Calculated properties

At the r2SCAN + harmonic transition-state theory level, an N dangling bond (backed by two Si and one Ga) near the interface of Si3N4 on the polar faces of Al0.25Ga0.75N (1.4 Å into the amorphous Si3N4 from interface 1, the metal face, (0001), of Al0.25Ga0.75N against Si3N4, total charge +1, reaction: N-H + H on an anion → bare N + H2) (remark: one path at one site in one model; a lower spin state wasn't relaxed; only H's modes are counted; no tunnelling; not checked against measurements) shows a forward kinetic isotope effect, kH/kD, at 125 °C of 7.3, a forward kinetic isotope effect, kH/kD, at 400 °C of 3.0, a KIE (kH/kD) of the reverse reaction at 125 °C of 1.8 and a KIE (kH/kD) of the reverse reaction at 400 °C of 1.7.

At the r2SCAN ΔSCF level, a Ga atom (neighbours O at 1.85, 1.86 and 1.88 Å; H at 1.69 and 1.76 Å; nearest metal Ga at 2.86 Å; 1.64 Å from the defect) at an O vacancy holding two H (charge 0; as two H on metals; the missing O was bonded to 3 Ga; nearest metals Ga at 1.6 Å, Ga at 2.0 Å, Ga at 2.1 Å, Ga at 3.5 Å and Ga at 3.5 Å) in amorphous GaZnO_x (Ga/Zn = 5/1) (remark: not checked against measurements; a learned potential made the glass) shows a ΔEB(Ga 2p) with respect to the pristine-film Ga average of 0.14 eV.

According to scalar-relativistic r2SCAN, an isolated pair of neutral C and Au atoms (lowest electronic state found) has an E_HOMO at R = 0.2 Å of -5.47 eV, an E_HOMO at R = 0.25 Å of -5.41 eV, an E_HOMO at R = 0.3 Å of -5.06 eV, an E_HOMO at R = 0.35 Å of -4.74 eV, an E_HOMO at R = 0.4 Å of -4.59 eV and an E_HOMO at R = 0.45 Å of -4.50 eV.

According to rev-vdW-DF2, adsorbed IrCl(CO)2 on the Si-terminated (011) facet of IrSi (axes chosen so that b < a < c) has a net Bader charge of the adsorbate of -0.99 e, a work-function difference between the surface with and without the adsorbate, one adsorbate per 1.57 nm² of 0.17 eV and a top harmonic vibrational frequency of the adsorbed species of 2032 cm⁻¹.

At the RPBE//rev-vdW-DF2 level, the reaction Ru(EtCp)(dmpd)* + O* → Ru(EtCp)* + CH3C(CH2)CHC(CH2)(CH3)O* on Ru(10-15) (dmpd: 2,4-dimethylpentadienyl) (remark: this method puts whole depositions too far uphill) shows a ΔrE for separately adsorbed species of -0.12 eV.

According to hybrid DFT (HSE06), an adatom of O on free-standing monolayer PdSe2 (pentagonal) (remark: depends on the cell's size; the carrier is lower when delocalised; such values missed their lab check) has a donor level (+1/0) above Ev of -0.47 eV, a donor level (+1/0) below Ec of 2.68 eV and a (+1/0) transition level referenced to vacuum of -6.44 eV.

At the DFT (r2SCAN) level, Al_i migration in tetragonal WSi2 [I4/mmm] (remark: not checked against measurements) shows an activation energy for migration within the (001) plane of 1.00 eV and an upper limit on the migration energy for diffusion in all three dimensions of 3.67 eV.

At the optB88-vdW//rev-vdW-DF2 level, adsorbed Ti(C2H5)Cl3 + adsorbed H → adsorbed TiCl3 + adsorbed C2H6 on Al-terminated Al3Ti(110) (remark: this method puts whole depositions too far uphill) shows a ΔrE for separately adsorbed species of -0.20 eV.

At the transition-state theory on rev-vdW-DF2//r2SCAN+rVV10 level, tetrakis(dimethylamido)hafnium adsorbed on a full inhibitor layer of 1,2,4-triazole (bound by triazole + NH2* → C2H2N3* + NH3; 3.4 per nm²) on non-crystalline Si3N4 with 4.3 surface NH2 and 4.3 surface NH per square nanometer (1.16 nm² of surface per supercell) (remark: not checked against measurements; one patch of a glass that a learned potential made; the slab has a lower form; with estimated vibrations) shows a decadic logarithm of the molecular desorption rate constant in s⁻¹ at 150 °C of 12.3.

At the DFT-PBEsol level, 4H-SiC (4H polytype, carbon h site) shows a C self-force constant along the softest principal axis of 23.9 eV/Å², an intermediate principal value of the onsite force-constant tensor Φii of the carbon atom of 24.5 eV/Å² and an on-site force constant of C along the stiffest direction of 24.5 eV/Å².

At the ωB97X-D3(BJ) level, gaseous Mo(EtCp)2⁺ (quartet, cation of: bis(ethylcyclopentadienyl)molybdenum) shows a zero-point vibrational energy (ZPVE) of 7.746 eV.

According to DLPNO-CCSD(T)/CBS//B3LYP-D4 plus ωB97M-V/SMD solvation, the aqueous oxidation of the Si-As bond of SiH2(OH)-AsH2 (a cluster model of arsenic-doped silicon) by HO2⁻ (3 further explicit waters, etchant at 1 mol/L, multistep oxidation) (remark: this method missed its lab check) has a G(reactant complex) − G(separated reactants) at 25 °C of -12.6 kJ/mol, a free energy of the Si–O bond-forming transition state TS1 relative to the isolated reactants at 25 °C of 25.7 kJ/mol, a G_rel of the intermediate (adduct, 25 °C, separated reactants as reference) of -5.9 kJ/mol, a G_rel of TS2 (As–O formation, Si–As and O–O scission, H-transfer, 25 °C, zero at isolated reactants) of 15.2 kJ/mol and a ΔG(separated reactants → product complex) at 25 °C of -391.3 kJ/mol.

According to r2SCAN+rVV10, the etch step (*O)3Si(OH) + HF(g) + NH3(g) → (*O)3SiF + H2O(g) + NH3(g) (HF replacing OH, with NH3 as the proton's relay) on α-cristobalite SiO2(101) with 4.9 single silanols per nm² (1.63 nm² cell) has a new silicon–fluorine bond length in the product of 1.57 Å.

According to optB88-vdW//rev-vdW-DF2, the Langmuir–Hinshelwood step H2* + Cl* → HCl* + H* on the (111) surface of Rh precovered with 4.0 Cl per nm² (slab area 1.01 × 10⁻¹⁴ cm² per cell) (remark: the same calculation in rev-vdW-DF2 missed its lab check on clean surfaces' barriers; a stray imaginary mode, so a lower structure may lie near; DFT didn't follow the whole path; the top lies below the separated reactants or products) has an activation barrier with respect to the separately adsorbed reactants of 0.33 eV.

At the transition-state theory on HSE06-D3(BJ)//r2SCAN+rVV10 level, trimethylaluminium adsorbed on a full inhibitor layer of acetic acid (bound by AcOH + OH* → C2H3O2* + H2O; 5.4 per nm²), less one molecule per cell, on amorphous Al2O3 with 7.2 OH per nm² (1.11 nm² cell) (remark: not checked against measurements; one patch of a glass that a learned potential made; the reference layer relaxed to a lower form; the slab has a lower form; with estimated vibrations) shows a molecular desorption activation energy from the local Arrhenius slope at 250 °C of 1.45 eV, a decadic logarithm of the molecular desorption rate constant in s⁻¹ at 150 °C of 2.1, a decadic logarithm of the molecular desorption rate constant in s⁻¹ at 250 °C of 5.4 and a decadic logarithm of the molecular desorption rate constant in s⁻¹ at 350 °C of 7.7.

According to r2SCAN+rVV10, pseudomorphic V/Ir(110) (film thickness of 2 monolayers) has a work function (WF) of 3.95 eV, a shortest distance between the first layer and substrate Ir atoms of 2.63 Å, an average Bader charge of the first-layer atoms of 0.68 e, an unsigned Hirshfeld spin moment per atom in the outermost layer of 1.60 μ_B and a d-band center of the topmost atomic layer (EF = 0) of 0.65 eV.

According to scalar-relativistic r2SCAN, a free pair of neutral scandium and rubidium atoms (lowest electronic state found, unrestricted calculation) has a net number of unpaired spins at a separation of 0.6 Å of 0.00, a net number of unpaired spins at a separation of 0.7 Å of 2, a net number of unpaired spins at a separation of 0.8 Å of 2, a net number of unpaired spins at a separation of 0.9 Å of 4, a net number of unpaired spins at a separation of 1 Å of 4 and a net number of unpaired spins at a separation of 1.1 Å of 6.

At the r2SCAN+rVV10 level, a top La atom (originally bonded to 9 F) carrying 1 Br (the surface has 1 F fewer) on LaF3 (0001) (periodic surface cell, 1.33 nm² in area) shows an atomic charge of La from Bader analysis of 2.36 e, a La atom outward displacement of 0.01 Å, a d_min(La–surface) of 2.42 Å and a residual coordination number of the La atom to the surface of 8.

At the DFT (r2SCAN) level, orthorhombic TaNiB [Cmcm] (relaxed using the r2SCAN functional, c the shortest axis and b the longest) shows a vF (Fermi-surface average) of 4.42 ×10⁵ m/s.

At the transition-state theory on ωB97M-V//PBE0-D3(BJ) level, the gas-phase reaction Ti(OiPr)4 + H2O → Ti(OH)(OiPr)3 + iPrOH (remark: not checked against measurements; the saddle lies below the separated products; the barrier from the reactants' complex may be much higher) shows a log10 k_eff (s⁻¹) per molecule at 100 Pa co-reactant pressure and 200 °C of 0.4, a log10 k_eff (s⁻¹) per molecule at 100 Pa co-reactant pressure and 300 °C of 0.7 and a log10 k_eff (s⁻¹) per molecule at 100 Pa co-reactant pressure and 400 °C of 1.0.

According to r2SCAN+rVV10, Hf in place of Al at the 180° domain wall on (21-30) in wurtzite AlN (an IDB* with a kink every 2½ cells, whose step moves those kinks, charge +1, one defect per 82 Å² of wall) has a d_min(Hf) at the lowest-energy domain-wall site of 2.00 Å, a Bader charge on Hf at the lowest-energy domain-wall site of 2.35 e, a shortest Hf bond length in the preferred domain of 2.02 Å and a Bader charge of Hf in its preferred domain of 2.34 e.

According to rev-vdW-DF2, OSiO* on Al-terminated Al3Ta(110) has a net Bader charge of the adsorbate of -1.86 e, a work-function difference between the surface with and without the adsorbate, one adsorbate per 1.4 nm² of 0.41 eV and a top harmonic vibrational frequency of the adsorbed species of 933 cm⁻¹.

According to ωB97X-D3(BJ), gaseous Si(NMe2)2(NEtMe)⁺ (singlet, cation of: bis(dimethylamido)(ethylmethylamido)silicon) has a charge on the Si atom from Hirshfeld population analysis (HPA) of 0.62 e, a Hirshfeld charge on each NMe2 ligand of 0.12 e and a Hirshfeld charge on the NEtMe ligand of 0.14 e.

According to DFT (r2SCAN), an O atom (bonded to 1 In and 2 Ga; 3.22 Å from the defect) at an O vacancy (charge 0; the missing O was bonded to 3 In; nearest metals In at 1.9 Å, In at 2.0 Å, In at 2.1 Å, Zn at 2.9 Å and Ga at 3.4 Å) in non-crystalline InGaZnO4 formed by cooling at 3 kelvin per picosecond (remark: not checked against measurements; a learned potential made the glass; with the core hole its sign may differ) has an O 1s binding energy shift in the initial-state approximation, relative to the O mean in the pristine film of 0.50 eV and an initial-state chemical shift of the O 1s XPS binding energy from the same atom's defect-free value of -0.12 eV.

According to DFT-PBEsol, monoclinic (P21/c) Hf0.5Zr0.5O2 where Gd and Ti occupy 12.5% and 6.25% of the cation sites and compensating vacancies occupy 3.12% of the O sites (no applied stress, one SQS realization with cell contents Hf13Zr13Gd4Ti2O62) has a direction-averaged clamped-strain static permittivity of 20.7, a lowest principal low-frequency permittivity at constant strain, electronic plus ionic of 16.5, a middle eigenvalue of the static dielectric tensor at fixed strain of 21.1 and a largest principal low-frequency dielectric constant, clamped (fixed strain) of 24.4.

According to hybrid DFT (HSE06), an O vacancy near the interface of HfO2/SiO2 on the (110) surface of Si (first SiO2/a-HfO2 interface (no. 2), 4.8 Å inside the HfO2, site coordination 3 Hf) (remark: one site in one model) has a net spin moment of the cell at charge +1 of 1 μ_B, a nearest Hf–Hf spacing across the vacancy for q = +1 of 3.38 Å and a highest Hirshfeld atomic spin density, on Hf, q = +1 of 0.46 μ_B.

At the r2SCAN+rVV10 level, the reaction SiH2Cl2(g) → SiH2Cl* + Cl* (dissociative adsorption) at the two atoms of one dimer (bare Si and bare Si) on otherwise H-covered Si(001)-2×1 (2.36 nm² cell) shows a formed Si-Si bond length in the final state (FS) of 2.33 Å and an interatomic distance of the newly created Cl-Si bond in the reaction product of 2.09 Å.

According to PBEsol on r2SCAN geometries, 1/2[1-10](111) slip in cubic Cu3Pd [Pm-3m] (d = 2.12 Å between the atomic planes on either side of the cut) (remark: not checked against measurements) has an unstable stacking fault energy γ_usf with relaxation only normal to the slip plane of 608 mJ/m² and a generalised stacking fault energy at complete slip, with relaxation restricted to the normal direction of 41.8 mJ/m².

At the PBE0-D3(BJ) level, the gas-phase reaction SnH3(NMe2) → SnH4 + MeN=CH2 shows an absolute value of the TS imaginary frequency of 1010 cm⁻¹, an internuclear distance of the partially broken C-H bond in the activated complex of 1.459 Å, an internuclear distance of the partially broken Sn-N bond in the activated complex of 2.397 Å and a d(Sn-H) of the forming bond in the transition state of 1.941 Å.

According to RPBE//rev-vdW-DF2, HI adsorbed on the O-precovered (10.7 nm⁻²), Al/Ni-terminated NiAl(110) surface (slab area 0.94 × 10⁻¹⁴ cm² per cell) (remark: the same calculation in rev-vdW-DF2 missed its lab check on clean surfaces; the surface itself rearranges; an adsorbed state may be short-lived) has an adsorption energy, with more negative values meaning stronger binding of 0.25 eV.

According to LAK ΔSCF on r2SCAN geometries, a Hf atom (bonded to 5 O at 1.99 to 2.19 Å and 1 F at 2.02 Å; bonded to the added F; 3.6 Å into the monoclinic HfO2(010) from the electrode's outer plane) at interstitial F (2.6 Å into the monoclinic HfO2(010) from the electrode's outer plane) in a stack of monoclinic HfO2(010) slab contacted on both sides by TiN(001), with a surplus of 3.7 O atoms nm⁻² (remark: atoms' shifts narrowly missed their lab check; one small model of the interface; includes a wider rearrangement of the stack; without the defect, a final state screened by an electron from the metal, up to 1 eV under the poorly screened one; the frozen core made Hf's shifts 21% too large in test molecules) has a Hf 4f binding energy shift with respect to the same atom without the defect of -0.13 eV.

According to PBE0-D3(BJ)/SMD//B3LYP-D4 with no outer waters, the reaction [TiCl(OH)3(H2O)2] (distorted octahedral, S = 0) → [TiCl(OH)3(H2O)] (trigonal bipyramidal, S = 0) in water (balanced with H2O(l)) (remark: not checked against measurements) has a standard Gibbs free energy change at 25 °C of -0.1 kJ/mol.